Calculations on Au4Sr3Sb2 (C2/m, #12) with r2SCAN+rVV10 yield a stiffness coefficient c46 of -0.3 GPa.